crystal; symmetry; case; method; result
beta-sodium metagallate; -; -; TASK; calculated smallest vertical gap minus fundamental gap at the TASK level 0.00 eV
ordered In₀.₅Al₀.₅O; Pna2₁, orthorhombic; temperature: 300; Boltzmann equation in r2SCAN+rVV10; average phonon linewidth-to-frequency ratio at 300 K from the Boltzmann transport equation with r2SCAN 11.35 %
ThAgSn₂; I4/mmm, tetragonal; -; r2SCAN+rVV10; compression modulus 84 GPa
Sc3AlO6; R-3; -; r²SCAN; net magnetic moment μ 0.00 μB/atom